Q: What does HSE06 on r2SCAN geometries give for a Ga atom (neighbours O at 1.82, 1.82, 1.85 and 1.91 Å; nearest metal In at 2.99 Å; 2.52 Å from the defect) at interstitial H (charge +1; as a hydroxyl; nearest metals Zn at 2.4 Å, Ga at 2.5 Å, Ga at 2.5 Å, In at 2.6 Å and In at 3.0 Å) in InGaZnO4 in a low-density amorphous state at 5.53 g/cm³ (remark: such values missed their lab check; a learned potential made the glass; the sign means little, as η is near 1)?
A: The quadrupole coupling C_Q of ⁷¹Ga is 20.1 MHz and the field-gradient asymmetry η is 0.89.